| Crystal | Functional | Remark | 0 K dissociation energy [eV] |
|---|---|---|---|
| anion dissociation (CO2⁻ → CO + O⁻, gas phase) | ωB97M-V//ωB97X-D3(BJ) | not checked against measurements; the ion is at best metastable | 3.45 |
| gas-phase fragmentation of RuHF3⁺ to H⁺ and neutral RuF3 | ωB97M-V//ωB97X-D3(BJ) | not checked against measurements | 5.13 |